Calculated properties

DFT (PBEsol) gives the (010) surface of ScTi2N3 (Immm) (8.6 Å film) a WF of 2.6 eV. HSE06 hybrid DFT gives the LaYInGa (1 1 0) surface (P4mm) (10.4 Å thin film) a WF of 3.2 eV. HISS predicts that the AuCu2In4 (1 0 0) surface (C2/m) (3.6 Å thin film) (remark: doubtful) has a WF of 4.0 eV. HSE06 hybrid DFT predicts that the Zr6PdTe2 (10-10) surface (P-62m) (6.7 Å thin film) has a WF of 3.7 eV. DFT (PBEsol) predicts that a film, in (100) orientation, of MnAl3 (thickness ~9 Å, In replacing the outermost Al atoms) has a WF of 4.1 eV. DFT (PBEsol) gives the Sr2IrNiO6 (1 0 0) surface (I4/m) (10.9 Å thin film) a WF of 4.9 eV. r2SCAN+rVV10 predicts that the NiZrGeAs (1 0 0) surface (P4/nmm) (5.6 Å thin film) has a WF of 4.5 eV. r2SCAN meta-GGA predicts that the Ta3VW2 (1 1 0) surface (P4/mmm) (6.8 Å thin film) has a WF of 4.9 eV. r2SCAN meta-GGA predicts that the (100) surface of ScPd7As2 (I4/mmm) (6.0 Å film) has a WF of 4.4 eV. r2SCAN+rVV10 predicts that a 2D slab of ZrReSe4 (C2/m) (1L nanosheet) has a WF of 5.5 eV. DFT (PBEsol) predicts that the PtNiO2 (11-20) surface (R-3m) (7.1 Å thin film) (remark: not the ground state) has a WF of 4.8 eV. rMS-RPBEl gives the CaAu3Sn3 (1 1 0) surface (P2_1/m) (8.0 Å thin film) a WF of 3.8 eV. optB88-vdW gives the Nb3Pd2 (1 0 1) surface (I4/mmm) (8.3 Å thin film) a WF of 4.4 eV. DFT-LDA gives the (11-20) surface of V2CGe (R3m) (8.8 Å film) a WF of 4.3 eV. DFT (PBEsol) gives the SrRh2Sn2 (1 0 0) surface (I4/mmm) (4.4 Å thin film) a WF of 4.0 eV. DFT-LDA gives a film, in (111) orientation, of CmPd3 (approx. 7 Å thick, with Zr on the outermost Cm sites) a WF of 5.1 eV. HSE06 hybrid DFT gives a film, in (001) orientation, of NiPt (thickness ~8 Å, Co replacing the outermost Ni atoms) (remark: doubtful: the cells may be in different spin or electronic states, so their differences needn't come from the stated change) a WF of 5.0 eV. DFT (PBEsol) predicts that the TiPdNiAu (1 0 0) surface (I-4m2) (9.6 Å thin film) has a WF of 4.6 eV. MS-B86bl gives the Ta3C2 (10-11) surface (R-3c) (4.5 Å thin film) a WF of 3.6 eV. r2SCAN meta-GGA gives the Y3CuO (1 0 0) surface (Cmcm) (3.6 Å thin film) a WF of 2.9 eV. HSE06 hybrid DFT predicts that the (101) surface of BaSr4Zn (P4/mmm) (11.6 Å film) has a WF of 2.5 eV. DFT (PBEsol) gives the (1 0 0) surface of potassium trifluoroargentate(II) (Pnma) (12.3 Å thin film) a WF of 6.1 eV. HISS gives the Y2ScAg (1 1 0) surface (P4/mmm) (9.9 Å thin film) a WF of 2.9 eV. DFT (PBEsol) predicts that the Pt5Ni4Cu (1 1 0) surface (P4/mmm) (3.8 Å thin film) has a WF of 5.5 eV. HSE06 hybrid DFT gives the BaNi2Ga2 (1 0 0) surface (I4/mmm) (4.2 Å thin film) a WF of 2.5 eV. DFT (PBEsol) predicts that the CsCO3 (11-20) surface (R-3c) (8.9 Å thin film) has a WF of 6.2 eV. vdW-DF-C09 gives the MnAlSi (1 1 0) surface (I4mm) (4.2 Å thin film) a WF of 4.3 eV. DFT (PBEsol) gives the tetragonal CePdAl3 (1 0 0) surface (10.6 Å thin film) a WF of 4.1 eV. DFT (PBEsol) predicts that the YNi4ZnSn2 (11-20) surface (R-3m) (4.2 Å thin film) has a WF of 4.3 eV. optB88-vdW predicts that the Ti4RhAg (1 1 0) surface (P4/mmm) (6.4 Å thin film) has a WF of 3.6 eV. BEEF-vdW predicts that the (100) surface of CuGaAl (P4/nmm) (10.2 Å film) (remark: doubtful) has a WF of 4.6 eV. DFT (PBEsol) predicts that the Ca5LaN4 (1 0 0) surface (C2/m) (15.2 Å thin film) has a WF of 3.1 eV.